Computed values

## In₆As₅Sb (No. 25)
GGA-PBEsol results
θD^el: 227.6 K

## TaRu₂Sb (No. 123)
GGA-PBEsol results
θD^el: 288.0 K

## InAl₃PSb₃ (No. 160)
GGA-PBEsol results
θD^el: 282.4 K

## Ba₂CaTe₃ (No. 164)
DFT-LDA results
θD^el: 198.6 K

## Cs₂KInCl₄ (No. 10)
PET-OMAD-S (machine-learned potential) results
θD^el: 149.1 K

## WRuCo₂ (No. 123)
HSE results
θD^el: 534.9 K

## Ba₂Au₂Sn (No. 71)
HSE results
θD^el: 150.6 K

## PtCd₅ (No. 65)
r²SCAN results
θD^el: 176.1 K

## MgTa2C (R3m)
GGA-PBEsol results
θD^el: 375.8 K

## Y6Al2CrN3 (C2/m)
PET-OMat-S (machine-learned potential) results
remark: not the ground state
θD^el: 353.6 K

## Ta2PdAuAl2 (C2/m)
GGA-PBEsol results
θD^el: 382.6 K

## Cs₂TlInI₄ (No. 10)
GGA-PBEsol results
θD^el: 98.10 K

## IrGa₂ (No. 225)
GGA-PBEsol results
θD^el: 211.8 K

## TaPt3 (P4/mmm)
GGA-PBEsol results
θD^el: 296.9 K

## RhPt₂Zn (No. 123)
HSE results
θD^el: 313.9 K

## SrW₂O₆ (No. 12)
HISS+SOC results
θD^el: 378.7 K

## Cd₃PbSe₄ (No. 47)
GGA-PBEsol results
θD^el: 228.5 K

## TaRu₃RhAl₃ (No. 38)
GGA-PBEsol results
θD^el: 482.2 K

## Y6Zn4GaSn (C2/m)
GGA-PBEsol results
θD^el: 293.5 K

## CSi₂Ge₃ (No. 44)
PET-OMAD-S (machine-learned potential) results
θD^el: 460.6 K

## Cd₂Zn₃S₄Se (No. 119)
GGA-PBEsol results
θD^el: 268.8 K

## ordered Ba₀.₈Ca₀.₂O (No. 87)
HSE results
θD^el: 327.0 K

## AgCd₂GaSe₄ (No. 121)
r²SCAN results
θD^el: 194.4 K

## InGaBAlSb4 (Pm)
PET-OMAD-S (machine-learned potential) results
θD^el: 240.2 K